First-principles data

crystal & space group & case & theory & remark & result \\
\hline
glassy In$_2$O$_3$ & - & In atom (bonded to 5 O and 1 H; to 6 O without the defect; 2.13 Å from the defect) at an O vacancy holding two H (charge +2; as one H on metal and a hydroxyl; the missing O was bonded to 4 In; nearest metals In at 2.0 Å, In at 2.3 Å, In at 2.4 Å, In at 2.9 Å and In at 4.0 Å) & LAK on r²SCAN geometries & such values missed their lab check, which had only other elements; a learned potential made the glass & ¹¹⁵In quadrupolar coupling constant C_Q -229 MHz \\
O-vacancy defect close to the Al$_2$O$_3$-on-In$_{0.5}$Ga$_{0.5}$As(001) interface (In$_{0.5}$Ga$_{0.5}$As termination: As) & - & 5.2 Å into the amorphous Al2O3 from interface 2, the lower As-terminated (001) face of In0.5Ga0.5As against Al2O3, at a site bonded to 3 Al, Fermi level at the VBM of In0.5Ga0.5As, against O2 molecules & HSE06 & one site in one model; not checked against measurements & E^f (q = 0) 6.09 eV \\
HfO$_2$ with an amorphous structure & - & one triplet O2 molecule, guest in the most stable position of one cell, its centre 1.98 Å from the nearest atom of the empty glass, nearest guest–host pair O–O at 2.16 Å & rev-vdW-DF2 on r²SCAN+rVV10 geometries & not checked against measurements; a learned potential made the glass; the search can miss sites where the gas takes an electron or reacts; the gas is partly an ion, which semilocal DFT favours; some of the gas's spin passes to the glass & ΔE$_{sol}$ (free gas → dissolved state, negative if exothermic) 1.22 eV \\
intralayer interstitial H in free-standing monolayer PtS$_2$ (1T phase) & - & - & dielectric-dependent range-separated hybrid r²SCAN & the same atoms are lower as another defect; such values missed their lab check & (0/1+) level relative to the valence band maximum 0.71 eV; (0/1+) level's depth below the conduction band minimum 2.45 eV; ε(+1/0) vs. vacuum -6.56 eV; (1-/0) level relative to the valence band maximum 1.95 eV; (1-/0) level's depth below the conduction band minimum 1.21 eV; ε(0/-1) vs. vacuum -5.32 eV \\
gas-phase dissociation YH(tBu)2 → YH(tBu) + tBu & - & - & PBE0-D3(BJ)//ωB97X-D3(BJ) & not checked against measurements & ΔE$_{diss}$(0 K) 2.33 eV \\
Ge dangling bond (backed by three Ge) with added NH$_2$ near the Al$_2$O$_3$/Ge(001) interface & - & interface 2 (lower Ge(001) face in contact with Al$_2$O$_3$), 0.5 Å into the Ge & r2SCAN & one site in one model; its depth differs with its charge; this method missed its lab check & N–H bond length in charge state 0 1.018 angstrom; harmonic N-H bond-stretching frequency, q = 0 3487 1/cm; anharmonic N-H stretch wavenumber, charge state 0 3343 1/cm; harmonic N-D stretch wavenumber at charge state 0 2548 1/cm; anharmonic N-D stretching frequency, charge state 0 2471 1/cm \\
(110) surface of tungsten with a 2×1 superstructure of oxygen in threefold hollows at half-monolayer coverage & - & surface W atom (bonded to 2 O and 10 W, and to Cl of the adsorbate; 1.1 Å below the adsorbate-free surface's top heavy atom) beside reacted HfCl4 (split into Cl3Hf (on O and W) and Cl (on W)), at a coverage of 0.88/nm² & r²SCAN on r²SCAN+rVV10 geometries & other products may be lower & Q$_{Bader}$ of W (ground state) 0.70 e; Bader charge of W with the core hole (hole charge included) 0.17 e \\
hexagonal La2O3 & P-3m1 & Zr on La's site next to interstitial O, charge -1 & r2SCAN & such values missed their lab check & defect-induced change in the 1s binding energy of one oxygen atom 1.0 Å from the center of the defect (initial-state model, relative to the perfect crystal) -0.61 eV; initial-state contribution to the O 1s XPS binding-energy shift from the pristine crystal, averaged over 3 atoms 2.4 Å from the defect centre 0.30 eV; initial-state contribution to the O 1s XPS binding-energy shift from the pristine crystal, averaged over 3 atoms 2.9 Å from the defect centre -0.41 eV; defect-induced change in the 1s binding energy of one oxygen atom 3.2 Å from the center of the defect (initial-state model, relative to the perfect crystal) 0.00 eV; defect-induced change in the 1s binding energy of one oxygen atom 3.4 Å from the center of the defect (initial-state model, relative to the perfect crystal) -0.48 eV \\
the gas-phase insertion WOF4 + SiF2 → WO(SiF3)F3 & - & - & r²SCAN-D4//ωB97X-D3(BJ) & the same calculation in ωB97M-V missed its lab check on transition metals' reaction enthalpies & H(products) − H(reactants) at 298 K -150.6 kJ mol⁻¹ \\
HfO$_2$ in the tetragonal P42/nmc structure with Mg replacing 6.25% of the cations, charge-balanced by vacancies on 3.12% of the O sites & - & epitaxially strained to the (111) plane of the polar phase at +2% biaxial strain, in its own lowest-energy orientation, single Hf$_{30}$Mg$_2$O$_{62}$ SQS & HSE06 on r²SCAN+rVV10 geometries & not checked against measurements; the tetragonal cell is distorted, and is tetragonal only on average & E$_{HOMO}$ − E$_{HOMO}$(polar Pca2_1 film), anion-aligned -0.03 eV; conduction-band-minimum shift from the polar Pca21 film's value, anion-aligned 0.28 eV \\
intermediate in the aqueous oxidation of the Si-Si bond of Si(SiH3)2F-SiH3 (a cluster model of silicon) by H2O2 with HF & - & 3 further explicit waters, etchant at 1 mol/L, its parts already together, multistep oxidation; at this point: adduct & ωB97M-V/SMD//B3LYP-D4 & - & Wiberg bond order (WBO) of the silicon–silicon bond to the leaving group 0.95; net atomic charge of the silicon centre from intrinsic atomic orbitals 0.55 e; IAO atomic charge on the departing Si atom 0.36 e; Wiberg bond index of the newly formed Si–O bond 0.29 \\
HfS$_2$ monolayer on a polar single-layer CuInP$_2$Se$_6$ substrate & - & cells: √3×√3 on 1×1, rotation: 30°, strained to fit: polar layer, its dipole: toward HfS$_2$, its contact side: with Cu & optB86b-vdW & not checked against measurements; rough, as the gap is nearly or fully closed; sensitive to the choice of valence shells & binding energy between the layers 22.54 meV/Å²; interlayer separation measured between the facing planes of atoms 3.080 angstrom \\
molybdenum mononitride & Pnma & $\mathrm{Cl_{i}}$, preferred site, Cl chemical potential from Cl$_2$(g) & r²SCAN+rVV10 on rescaled r²SCAN geometries & not checked against measurements; the defect's cell may have distorted, which slightly raises its energy; the small cell strains the interstitial, raising its energy & heat of solution without zero-point correction 5.69 eV; impurity solution energy after r2SCAN zero-point correction 5.74 eV \\
amorphous phase of In-Ga-Zn-O with 3:2:1 cation stoichiometry & - & In atom (with a share of the trapped electrons; neighbours O at 2.22, 2.23, 2.27, 2.43 and 2.58 Å; nearest metal Ga at 2.88 Å; 1.66 Å from the defect) at an O vacancy (charge 0; the missing O was bonded to 1 In and 2 Ga; nearest metals In at 1.7 Å, Ga at 1.8 Å, Ga at 2.6 Å, Ga at 3.1 Å and In at 3.8 Å) & HSE06 ΔSCF on r²SCAN geometries & not checked against measurements; a learned potential made the glass & core-electron binding energy shift ΔCEBE of In 3d from the In mean in the defect-free film 0.22 eV \\
cubic SrTiO3 (Pm-3m) with Nb on 6.25% of the Ti sites (1.0×10²¹ cm⁻³) & - & periodic array of neutral dopants, at the undoped r2SCAN lattice, site symmetry m-3m & r2SCAN & not checked against measurements; forms that distort the whole host were lower & mean radius R$_1$ of the first coordination shell of Nb 1.965 angstrom; distance of Nb from the ideal lattice position 0.00 angstrom; average distance from the original host atom to its nearest neighbors before substitution 1.953 angstrom \\
SiO$_2$ on Si$_{0.75}$Ge$_{0.25}$(110) biaxially strained to the Si lattice constant & - & Si atom (bonded to 4 O at 1.58 to 1.76 Å; 2.4 Å from the defect's centre; 6.0 Å into the amorphous SiO2 from the other interface) at interstitial H (charge +1; 4.9 Å into the amorphous SiO2 from the interface) in a stack & PBEsol ΔSCF on HSE06 geometries & atoms' shifts narrowly missed their lab check; one small model of the interface; a final state kept from drawing electrons into an empty level; the frozen core made Si's shifts 12% too large in test molecules & Si 2p BE shift vs. the same atom without the defect 1.90 eV; contribution of initial-state effects to the silicon 2p XPS shift compared with the same atom without the defect 1.95 eV; Si 2p ΔBE, final-state part (with defect minus without, same atom) -0.05 eV \\
monoclinic ZrO$_2$($\bar{1}$11) hydroxylated to 4.5 bridged OH groups/nm² & - & adsorbed product of the step O-H* + TiCl4 → O-TiCl3* + HCl, at a coverage of 0.75/nm² & r²SCAN on r²SCAN+rVV10 geometries & the product may have lower forms & vacuum level (VL) shift due to the adsorbate, referenced to the adsorbate-free surface 1.07 eV \\
α-cristobalite SiO2(101) with 4.9 single silanols per nm² & - & band of the O-H stretch of weakly hydrogen-bonded OH bonded to Hf and Si (one mode per cell) at the reacting site after the step Hf-O-H* + AlMe3 → Hf-O-AlMe2* + CH4 (earlier: HfCl4 binds at O-H and loses Cl as HCl, then H2O replaces the grafted group's Cl with OH, releasing HCl (three times)), 1.6 nm² cell & PBEsol & such values missed their lab check in r2SCAN+rVV10; the product may have lower forms & harmonic wavenumber 2950 1/cm \\
PH$_3$ adsorbed on RuAl(110) exposing both Al and Ru atoms & - & - & detailed balance with unit sticking on RPBE//rev-vdW-DF2 & the same calculation in rev-vdW-DF2 missed its lab check on binding energies; some starts fell apart, so it may be short-lived & log₁₀ of the desorption rate coefficient in s⁻¹ at 200 °C 3.3; log₁₀ of the desorption rate coefficient in s⁻¹ at 300 °C 5.3; log₁₀ of the desorption rate coefficient in s⁻¹ at 400 °C 6.7 \\
zinc-blende gallium arsenide & F$\bar{4}$3m & $\mathrm{Ga_{As}}$-$\mathrm{V_{As}}$, charge +2, spin 1/2, about Cs symmetry, nucleus: As with 4 Ga at 2.43 to 2.46 Å, 4.02 Å from the atom with the most spin, mean of 2 alike & PBEsol on HSE06 geometries & probably depends on the cell's size; the isotropic part lacks core polarization; in a test radical the isotropic part was over 25% off the all-electron value & Fermi contact hyperfine constant of ⁷⁵As 6.45 MHz; axial component T of the As-75 hyperfine tensor (A∥ = a$_{iso}$ + 2T) 9.24 MHz \\
HfZrO4 & Pc & C on O's site next to W on Hf's site, an ordered alloy, in its lowest form at each charge & r2SCAN & not checked against measurements & defect relaxation volume in charge state -1 at E$_F$ = E$_{VBM}$ 4.1 Å3; Ω$_{rel}$ for q = -1 with E$_F$ at the conduction-band minimum 2.0 Å3 \\
O vacancy near the interface of monoclinic ZrO$_2$(001) on amorphous SiO$_2$ & - & a-SiO$_2$ side, 3.5 Å from interface 2, site with 2 Si nearest neighbors & r2SCAN & one site in one model; a nearby site is lower; a lower state of another sort isn't counted; includes a wider rearrangement of the stack; the same calculation in HSE06 missed its lab check & effective electron correlation energy, U_eff, of the defect in charge state +1 -1.79 eV \\
hafnium silicate & I4$_1$/amd & $\mathrm{F_{O}}$-$\mathrm{Y_{Hf}}$, global-minimum configuration found for each charge state & DD-r²SCAN & the supercell may bias an open shell's anisotropy; not checked against measurements & change in formation energy per unit tensile biaxial strain in the (001) plane for charge state +1 with the Fermi level at the valence band maximum -221 meV/%; rate of change of the formation energy with uniaxial-stress tensile strain along [100], q = +1, Fermi energy at the valence band edge, lowest value over orientations -153 meV/%; strain coefficient of the formation energy (tension positive) for uniaxial loading along [100] with free lateral relaxation, most positive over orientations, charge +1, Fermi level at E$_V$ -56 meV/% \\
amorphous In-Ga oxide (In:Ga = 3:1) & - & H atom (of a hydroxyl; nearest O at 0.988 and 1.94 Å; its O has Ga at 1.97 Å (which has 5 O), In at 2.13 Å (4 O), In at 2.60 Å (6 O)) at interstitial H (charge +1; as a hydroxyl; nearest metals Ga at 2.5 Å, In at 2.6 Å, In at 2.9 Å, In at 3.0 Å and In at 3.1 Å) & r2SCAN & such values missed their lab check, which had only other elements; a learned potential made the glass & ²H QCC (C_Q) 0.229 MHz; asymmetry parameter of the nuclear quadrupole interaction 0.06 \\